Simulation summary

Cs2FCl (P4/mbm) | SevenNet-0 (machine-learned potential) | incompressibility: 12 GPa
wurtzite gallium(III) antimonide | PBE | incompressibility: 45 GPa; vs measured: GaSb (F-43m): bulk modulus 56 GPa (polycrystal, 298 K)
Fe2PtPd (Pmmm) | MACE-MPA-0 (machine-learned potential) | incompressibility: 187 GPa
Al5PAs4 (R3m) | GFN1-xTB (tight binding) | incompressibility: 68 GPa
Co3Pt3Cu2 (R3m) | MACE-MPA-0 (machine-learned potential) | incompressibility: 200 GPa
GaAlNSb (Pmc2_1) | PET-OMat-S (machine-learned potential) | incompressibility: 77 GPa
NiCoAl2 (R3m) | PET-OMat-S (machine-learned potential) | incompressibility: 130 GPa
TaSi (I4_1md) | PET-MAD-S 1.6 (machine-learned potential) | incompressibility: 166 GPa